Calculated properties

r2SCAN+U gives CuVF$_3$ (space group P3) a mean atomic volume of 12.3 A^3/atom.